DFT results

HSE06+D3(BJ) run on Ta₂W₃S₅Se₅ (No. 8), neutral antisite S on the Se sublattice (site 1 of 5), vs. pure elements, 30 atoms/cell (remark: doubtful: it includes the strain energy of another functional's geometry) finished: defect formation enthalpy ΔH_f = -0.5 eV
rVV10 run on In₃Ga₅Se₈ (No. 156), neutral Se vacancy (site 8 of 8), vs. pure elements, 64 atoms/cell finished: defect formation enthalpy ΔH_f = 1.9 eV
r2SCAN+rVV10 run on Sr₃Sn₂O₇ (No. 63) finished: formation energy from the elements = -2.7 eV atom⁻¹
r2SCAN+rVV10 run on copper(II) tantalate(100) surface (No. 2), d_slab = 7.3 Å (remark: not the ground state; doubtful: it includes the strain energy of another functional's geometry) finished: surface formation energy = 1.0 J m-2